| crystal | space group | system | functional | result |
|---|---|---|---|---|
| ordered Ge0.1Si0.9 | R3m, #160 | - | HSE | calculated widest gap near the Fermi level 1.113 eV; calculated gap between filled and empty levels 1.113 eV |
| GaBAl2N4 | Pm, #6 | - | r²SCAN | mean electron mass 0.35 m_e |
| Ir2Pd3 | Immm | (001) surface, 6.8 Å film | MACE-MPA-0 (machine-learned potential) | surface energy 1.68 J/m2 |
| Cs2Pb2Sn2O7 (cesium lead tin oxide) | P-3, #147 | - | GGA-PBEsol | volume 22.7 Å³/atom |
| MgSn2O3 (magnesium tin oxide) | C2/m, #12 | sheet, 1 ML | PBE+D3(BJ) | ionization energy 4.86 eV |
| Al4PAs2Sb | Pmm2, #25 | - | rSCAN | calculated widest gap near the Fermi level 0.987 eV; calculated gap between filled and empty levels 0.987 eV |
| In2GaAlN4 (indium gallium aluminum nitride) | P3m1, #156 | (11-20) surface plane, 5.1 Å slab | HSE06@PBE | calculated band gap 1.57 eV |
| Li2CdZnP2 (lithium cadmium zinc phosphide) | R3m, #160 | (11-20) surface plane, 8.4 Å slab | WC | electron affinity 2.82 eV |
| CuInSnO4 | Imma | neutral In-on-Cu antisite, 28-atom cell | GGA-PBEsol | mean outward shift of the defect site's first shell of neighbours 0.090 Å; largest shift of a host atom 0.288 Å |
| α-SnO | P4/nmm | sheet, 3 layers | PBE+D3(BJ) | mean distance to the nearest neighbour 2.244 Å; height between the outermost atoms 11.93 Å; mean spacing of the layers 4.792 Å |
| CoNiGeSi | P21/m | (001) surface, 17.5 Å film | GGA-PBEsol | work function 4.56 eV |
| CoPtNi intermetallic | P2/m, #10 | (001) surface plane, 6.4 Å slab | GGA-PBE | mean distance to the nearest neighbour 2.530 Å; distance between the film's outermost nuclei 4.171 Å; shortest distance between two atoms 2.509 Å |